First-principles data

Task: estimate the DFT-PBEsol result for Li_Ti in Ti2C (I41/amd, tetragonal) (on 1 of 16 sublattice sites).
Answer: lattice constant a 6.046 Å, lattice constant c 8.530 Å, mean distance from the doped site to its 3 nearest neighbours 2.137 Å and change in volume per atom -0.212 %

Q: What does DFT-r2SCAN give for Se_S (6-fold site) in BaHfS3 (Cmmm, orthorhombic) (on 1 of 18 sublattice sites)?
A: The lattice constant a is 6.953 Å, the lattice constant b is 14.69 Å, the lattice constant c is 4.964 Å, the mean distance from the doped site to its 2 nearest neighbours is 2.697 Å and the change in volume per atom is 1.109 %.

Q: What does DFT-r2SCAN give for Ta3MoAs3P (Cm, monoclinic)?
A: The lattice constant a is 12.03 Å, the lattice constant b is 3.372 Å, the lattice constant c is 6.837 Å, the density is 11.17 g/cm³, the mean distance to the nearest neighbour is 2.544 Å and the β of the conventional cell is 106.5 °.

Q: What does DFT-r2SCAN give for Cd_Al in ordered In0.5Al0.5P0.5As0.5 (I212121, orthorhombic) (on 1 of 8 sublattice sites)?
A: The lattice constant a is 5.783 Å, the lattice constant b is 5.782 Å, the lattice constant c is 11.71 Å, the mean distance from the doped site to its 4 nearest neighbours is 2.580 Å and the change in volume per atom is 1.305 %.

Task: estimate the DFT-r2SCAN result for Zr2Ge (P-62m).
Answer: lattice constant a 7.447 Å, lattice constant c 3.810 Å, density 6.943 g/cm³, mean distance to the nearest neighbour 2.812 Å and mean distance from Zr to its 11 nearest neighbours 3.085 Å

Q: What does DFT-r2SCAN give for Rh substituting for Fe in FeGa3 (P42/mnm) (1 in 8) (remark: doubtful)?
A: The lattice constant a is 6.225 Å, the lattice constant c is 6.526 Å, the mean distance from the doped site to its 9 nearest neighbours is 2.533 Å and the change in volume per atom is 1.780 %.

Q: What does DFT-r2SCAN give for P_S (site 2 of 6) in a sheet of ordered W0.8Mo0.2S1.2Te0.8 (on 1 of 18 sublattice sites)?
A: The lattice constant a is 3.335 Å, the lattice constant b is 28.66 Å, the height between the outermost atoms is 4.030 Å, the mean distance from the doped site to its 3 nearest neighbours is 2.408 Å and the change in area per atom is 0.467 %.

Task: estimate the DFT-r2SCAN result for Fe_Cu in chalcopyrite CuAlSe2 (I-42d, tetragonal) (on 1 of 8 sublattice sites).
Answer: lattice constant a 5.603 Å, lattice constant c 11.05 Å, mean distance from the doped site to its 4 nearest neighbours 2.443 Å and change in volume per atom 0.435 %